Crystal	Symmetry	System	Functional	Remark	Result
SnV₃O₈	P2	(100) plane strained biaxially by +2.25%, remaining dimensions unchanged	MGGAC	-	density of states within about 0.4 eV of the Fermi level 0.183 states/eV per atom; spin polarisation near the Fermi level 99.99 %; largest spin moment on one atom 1.204 μB
Sn₃NbSe₈	P3m1	-	HSE06 hybrid DFT	doubtful: the average over energy may be far from the value at the Fermi level itself, and can even change the other way	density of states within about 0.4 eV of the Fermi level 0.161 states/eV per atom
V₂MnS₂Se₂	C2/m	moments aligned ↑↑↓	DFT-LDA	-	density of states within about 0.4 eV of the Fermi level 0.932 states/eV per atom; spin polarisation near the Fermi level -4.88 %; largest spin moment on one atom 1.880 μB
VMoSi	Pnma	-	HSEsol+SOC	-	density of states within about 0.4 eV of the Fermi level 0.480 states/eV per atom
Al₃B₅Sb₅As₃	P3m1	-	DFT-LDA	-	density of states within about 0.4 eV of the Fermi level 0.173 states/eV per atom
Mn₂C	Pnnm	spiral magnetic structure, 90° turn angle	DFT (PBEsol)	-	density of states within about 0.4 eV of the Fermi level 1.330 states/eV per atom; largest spin moment on one atom 0.000 μB; energy relative to the parallel start 6.147 meV per Mn atom
ordered Ge₁.₂₅Si₁.₇₅C	Pm	under 10 GPa pressure	r2SCAN meta-GGA	-	density of states within about 0.4 eV of the Fermi level 0.090 states/eV per atom
Ni₄PtCoW₆	Amm2	(100) biaxial strain, ε = -3%	DFT (PBEsol)	-	density of states within about 0.4 eV of the Fermi level 0.797 states/eV per atom; energy relative to the unstrained cell 49.19 meV/atom; mean in-plane stress, positive in tension -20.35 GPa
Nb₅BaO₈	P4/m	(001) biaxial strain, ε = +0.75%	HSE06 hybrid DFT	-	density of states within about 0.4 eV of the Fermi level 0.128 states/eV per atom; energy relative to the unstrained cell 1.881 meV/atom; mean in-plane stress, positive in tension 2.983 GPa
BiSc₂Sb	P3m1	ordering with P3m1 symmetry, 12% of pairs unlike	DFT (PBEsol)	-	density of states within about 0.4 eV of the Fermi level 0.286 states/eV per atom; energy relative to the P3m1 order with 25% unlike pairs 0.866 meV/atom
MnRu2As	P4/mmm	spins parallel	rVV10	-	density of states within about 0.4 eV of the Fermi level 0.673 states/eV per atom; spin polarisation near the Fermi level 48.14 %; largest spin moment on one atom 3.205 μB
TiVPd10	C2/m	-	r2SCAN meta-GGA	-	density of states within about 0.4 eV of the Fermi level 0.814 states/eV per atom; spin polarisation near the Fermi level 22.17 %; largest spin moment on one atom 1.652 μB
NbSe2	P63/mmc	-1.5% uniaxial strain along [1-100]	MVS	-	density of states within about 0.4 eV of the Fermi level 0.588 states/eV per atom
AuCu₅Mg₈Ge₂	C2/m	-	DFT (PBEsol)	-	density of states within about 0.4 eV of the Fermi level 0.285 states/eV per atom
IrPd₂CoGe₈	C2	under 6 GPa pressure	MS-PBEl	-	density of states within about 0.4 eV of the Fermi level 0.286 states/eV per atom
Pt₄SnS₃Se₇	P3m1	-	GFN1-xTB (tight binding)	-	density of states within about 0.4 eV of the Fermi level 0.436 states/eV per atom